interstitial O close to the interface of Al2O3 on the Ga-terminated (001) surface of GaAs, 0.5 Å into the GaAs from interface 2, the lower cation-terminated (001) face of GaAs against Al2O3, bonded to 1 As + 1 Ga at charge 0, bonded to 1 Al + 2 Ga at charge -2 by DFT-r2SCAN (remark: one site in one model; shallow levels aren't counted; its depth differs with its charge) => q(EF = E_VBM), GaAs 0.00 e, stable charge state at the CBM of GaAs -2 e